{"compound": "Fe2GaVO6", "space_group": "No. 1", "method": "r²SCAN+U", "volume per atom [Å^3/atom]": 11.0}
{"compound": "MnCrOF2", "space_group": "No. 4", "method": "r²SCAN+U", "magnetization M [μB per atom]": 0.00}
{"compound": "NbCuSiSb", "space_group": "No. 63", "method": "r²SCAN+rVV10", "formation energy from the elements [eV atom⁻¹]": -0.31}
{"compound": "HfZr2N4", "space_group": "No. 62", "method": "r2SCAN", "formation energy from the elements [eV atom⁻¹]": -1.80}
{"compound": "SrZr2As3", "space_group": "No. 164", "method": "SCAN", "crystal density [g/cm^3]": 5.94, "density of states at the Fermi level [per eV per atom]": 0.33}
{"compound": "Cu2NiWS5", "space_group": "P21/m", "method": "r²SCAN+rVV10", "magnetization M [μB per atom]": 0.00}
{"compound": "Sr2CoPdO4", "space_group": "No. 139", "method": "HSE06", "volume per atom [Å^3/atom]": 13.7}
{"compound": "V4SiS8", "space_group": "No. 216", "method": "r2SCAN", "K0 [GPa]": 66}
{"compound": "pyrite rhenium dinitride", "method": "r2SCAN", "crystal density [g/cm^3]": 11.94, "energy above the convex hull of competing phases [meV atom⁻¹]": 640, "atomisation energy per atom [eV atom⁻¹]": 5.12}
{"compound": "CoO2H", "space_group": "Pbcn", "system": "no spin", "method": "r²SCAN+rVV10", "crystal density [g/cm^3]": 5.68, "atomisation energy per atom [eV atom⁻¹]": 4.54, "observed": "CoO2H (heterogenite, R-3m): density 4.931 g/cm³ (calculated from X-ray cell)"}
{"compound": "TiNbCrMnNi", "space_group": "Cm", "method": "r2SCAN", "volume per atom [Å^3/atom]": 13.9}
{"compound": "barium trimolybdate (BaMo3O10)", "space_group": "No. 14", "method": "HSE06", "calculated Eg^dir [eV]": 3.91, "crystal density [g/cm^3]": 4.88, "energy above the convex hull of competing phases [meV atom⁻¹]": 18}
{"compound": "NiVF4", "space_group": "No. 113", "method": "r²SCAN+U", "calculated Eg^dir [eV]": 1.51}
{"compound": "Co2RuGa4", "space_group": "No. 123", "method": "r2SCAN", "volume per atom [Å^3/atom]": 13.6}
{"compound": "Na2SnOsO6", "space_group": "No. 14", "method": "HSE06", "calculated energy gap [eV]": 0.94}
{"compound": "KLaReTcO6", "space_group": "No. 11", "method": "HSE06", "formation energy from the elements [eV atom⁻¹]": -2.12}